First-principles data

DFT (r2SCAN) predicts that MgAg7Zn4 in P-1 has a mean Bader charge (Mg) of 1.57 e, a mean Bader charge (Ag) of -0.35 e and a mean Bader charge (Zn) of 0.22 e.
DFT (r2SCAN) predicts that YAu₆In in Pmm2 has a mean Bader charge (Y) of 1.84 e, a mean Bader charge (Au) of -0.47 e and a mean Bader charge (In) of 0.95 e.
DFT (r2SCAN) gives LiNiGa in P6₃/mmc a mean Bader charge (Li) of 0.84 e, a mean Bader charge (Ni) of -0.65 e and a mean Bader charge (Ga) of -0.19 e.
DFT (r2SCAN) gives MnGa₂AlS₆ in C2/c a mean Bader charge (Mn) of 1.36 e, a mean Bader charge (Ga) of 1.35 e, a mean Bader charge (Al) of 2.38 e and a mean Bader charge (S) of -1.07 e.
DFT (r2SCAN) gives K₂Ca₄USi₄O₁₆ in P1̄ a mean Bader charge (K) of 0.88 e, a mean Bader charge (Ca) of 1.64 e, a mean Bader charge (U) of 3.06 e, a mean Bader charge (Si) of 3.31 e and a mean Bader charge (O) of -1.54 e.
r2SCAN+rVV10 predicts that Y₅TeSe₄ in C2/m has a mean Bader charge (Y) of 1.66 e, a mean Bader charge (Te) of -1.51 e and a mean Bader charge (Se) of -1.70 e.
r2SCAN+rVV10 gives Rb₃Ag₂CdCl₉ in P3̄m1 a mean Bader charge (Rb) of 0.89 e, a mean Bader charge (Ag) of 0.84 e, a mean Bader charge (Cd) of 1.21 e and a mean Bader charge (Cl) of -0.62 e.
DFT (r2SCAN) gives CsCl-type YRh a mean Bader charge (Y) of 1.61 e and a mean Bader charge (Rh) of -1.61 e.